Simulation summary

formula, system, theory, remark, result
C impurity atom in an interstitial site of the asymmetric 33.6° Σ33 (-2 -13 5)/(-3 -3 2) GB in bcc Mo, "site ranked 1 of 76 from the most stable by a learned potential, 0.72 solute atoms per nm²", r2SCAN, not checked against measurements, segregation energy relative to the most stable bulk Mo site (negative = bound) -2.24 eV
neighbouring pair of Se vacancies in one Se sublayer of free-standing monolayer 1T-ZrSe2, -, rev-vdW-DF2, depends on the cell's size; not checked against measurements, "E_f(q = 0), referenced to bulk Se 4.64 eV; E^f(q = 0) at the Zr-rich limit 0.74 eV; E^f(q = 0) at the Se-rich limit 4.64 eV"